Calculated properties

crystal & space group & method & ΔEf [eV atom⁻¹] \\
\hline
PaGeTe & I4/mmm, tetragonal & DFT-r2SCAN & -0.84 \\
SrLaInS4 & Pnma & DFT-r2SCAN & -1.86 \\
Nb11Mo6ReO48 & P1 & DFT-HSE06 & -2.36 \\
Al2GeS & I-42d & DFT-HSE06 & -0.48 \\